thermal-mode ALD of NiAl, step 1 Ni(CH2CHCH2)2, step 2 Al(CH3)3, on the Al-terminated NiAl(100) growth surface, doses: 10 Pa for 2 s then 100 Pa for 10 s, with 5 s purges; a mean-field microkinetic model on optB88-vdW//rev-vdW-DF2 (worse than guessing on published processes) (remark: this model missed its lab check; growth from the precursor alone may be false; the model has no sink for the precursor's carbon, so any that stays limits growth; the cycles deposit an excess of the co-reactant's metal, with solid C favoured; the co-reactant alone keeps depositing its own metal); net per-cycle Al growth at 400 °C: 2.8 atoms/nm²; net per-cycle Ni growth at 400 °C: 0.00 atoms/nm²
thermal ALD, film: RuAl, starting surface: RuAl(110), mixed Al/Ru termination, pulse sequence: Ru3(CO)12, Al(CH3)3, doses: 10 Pa for 2 s then 100 Pa for 10 s, with 5 s purges; a mean-field microkinetic model on RPBE//rev-vdW-DF2 (worse than guessing on published processes) (remark: this model missed its lab check; growth from the precursor alone may be false; the model has no sink for the precursor's carbon, so any that stays limits growth; saturation is unsure, as dense layers rebuild the surface; no growth of RuAl, with solid C favoured; that may be false, as this functional puts deposition too far uphill); net per-cycle Al growth at 400 °C: 0.00 atoms/nm²; net per-cycle Ru growth at 400 °C: 0.00 atoms/nm²
thermal ALD, film: IrAl, starting surface: IrAl(110), mixed Al/Ir termination, pulse sequence: Ir(CH2CHCH2)(CO)3, Al(C2H5)3, doses: 10 Pa for 2 s then 100 Pa for 10 s, with 5 s purges; a mean-field microkinetic model on rev-vdW-DF2 (worse than guessing on published processes) (remark: this model missed its lab check; growth from the precursor alone may be false; the model has no sink for the precursor's carbon, so any that stays limits growth; no growth of IrAl, with solid C favoured; that may be false, as this functional puts deposition too far uphill); net per-cycle Al growth at 200 °C: 0.023 atoms/nm²; net per-cycle Ir growth at 200 °C: 0.00 atoms/nm²; net per-cycle Al growth at 300 °C: 0.027 atoms/nm²; net per-cycle Ir growth at 300 °C: 0.087 atoms/nm²
thermal ALD of CuAl2 on Al/Cu-terminated θ-CuAl2(101) from Cu(hfac)(cod), then Al(C2H5)3, doses: 10 Pa for 2 s then 100 Pa for 10 s, with 5 s purges, cod: 1,5-cyclooctadiene, hfac: hexafluoroacetylacetonate; a mean-field microkinetic model on rev-vdW-DF2 (worse than guessing on published processes) (remark: this model missed its lab check; the precursor already loosens a ligand as it lands; the model has no sink for the precursor's carbon, so any that stays limits growth; saturation is unsure, as dense layers rebuild the surface; no growth of CuAl2, with solid AlF3 favoured; that may be false, as this functional puts deposition too far uphill; the co-reactant alone keeps depositing its own metal); net per-cycle Al growth at 200 °C: 0.00 atoms/nm²; net per-cycle Cu growth at 200 °C: 0.00 atoms/nm²
thermal ALD of CuAl on Al/Cu-terminated η2-CuAl(001) (axes b < c < a) from [CuCl]3, then Al(CH3)3, then H2, doses: 10 Pa for 2 s then 100 Pa for 10 s then 100 Pa for 10 s, with 5 s purges; a mean-field microkinetic model on optB88-vdW//rev-vdW-DF2 (worse than guessing on published processes) (remark: this model missed its lab check; growth may be false or begin too cold, as the functionals may put it too far downhill; growth from the precursor alone may be false; saturation is unsure, as dense layers rebuild the surface; self-limited growth, off the film's composition, with solid C favoured; not yet steady); net per-cycle Al growth at 200 °C: 0.00 atoms/nm²; net per-cycle Cu growth at 200 °C: 6.6 atoms/nm²
thermal ALD of Al3Ta on Al-terminated Al3Ta(110) from Ta((CH3)3CN)(N(CH3)2)3, then Al(CH3CH(CH2)CH3)3, doses: 10 Pa for 2 s then 100 Pa for 10 s, with 5 s purges; a mean-field microkinetic model on r²SCAN+rVV10//rev-vdW-DF2 (worse than guessing on published processes) (remark: this model missed its lab check; growth from the precursor alone may be false; the model has no sink for the precursor's carbon, so any that stays limits growth; saturation is unsure, as dense layers rebuild the surface; the cycles deposit an excess of the co-reactant's metal, with solid AlN favoured; the co-reactant alone keeps depositing its own metal; not yet steady); net per-cycle Al growth at 200 °C: 28 atoms/nm²; net per-cycle Ta growth at 200 °C: 0.00 atoms/nm²
thermal ALD of RhAl on Al/Rh-terminated RhAl(110) from Rh(Me-amd)(CO)2, then AlI3, then H2, doses: 10 Pa for 2 s then 100 Pa for 10 s then 100 Pa for 10 s, with 5 s purges, Me-amd: N,N'-dimethylacetamidinate; a mean-field microkinetic model on RPBE//rev-vdW-DF2 (worse than guessing on published processes) (remark: this model missed its lab check; growth from the precursor alone may be false; the precursor already loosens a ligand as it lands; the model has no sink for the precursor's carbon, so any that stays limits growth; unlimited, CVD-like growth from an endless supply of gas, off the film's composition); net per-cycle Al growth at 100 °C: 0.014 atoms/nm²; net per-cycle Rh growth at 100 °C: 2.5 atoms/nm²; net per-cycle Al growth at 200 °C: 4.0 atoms/nm²; net per-cycle Rh growth at 200 °C: 590 atoms/nm²
thermal ALD of Ni2Al3 on Al-terminated Ni2Al3(10-11) from Ni(tmeda)Cl2, then Al(CH3)2Cl, then H2, doses: 10 Pa for 2 s then 100 Pa for 10 s then 100 Pa for 10 s, with 5 s purges, tmeda: tetramethylethylenediamine; a mean-field microkinetic model on optB88-vdW//rev-vdW-DF2 (worse than guessing on published processes) (remark: this model missed its lab check; the precursor already loosens a ligand as it lands; the model has no sink for the precursor's carbon, so any that stays limits growth; no growth of Ni2Al3, with solid C favoured; that may be false, as this functional puts deposition too far uphill; not yet steady); net per-cycle Al growth at 200 °C: 0.053 atoms/nm²; net per-cycle Ni growth at 200 °C: 0.048 atoms/nm²
thermal (non-plasma) ALD of ZrAl3 on Al-terminated ZrAl3(110) with the D0₂₃ structure, using ZrCl4, Al(CH3)3 and H2 in sequence, doses: 10 Pa for 2 s then 100 Pa for 10 s then 100 Pa for 10 s, with 5 s purges; a mean-field microkinetic model on rev-vdW-DF2 (worse than guessing on published processes) (remark: this model missed its lab check; saturation is unsure, as dense layers rebuild the surface; no growth of ZrAl3, with solid ZrC favoured; that may be false, as this functional puts deposition too far uphill); net per-cycle Al growth at 200 °C: 0.00 atoms/nm²; net per-cycle Zr growth at 200 °C: 0.00 atoms/nm²; net per-cycle Al growth at 300 °C: 0.021 atoms/nm²; net per-cycle Zr growth at 300 °C: 0.010 atoms/nm²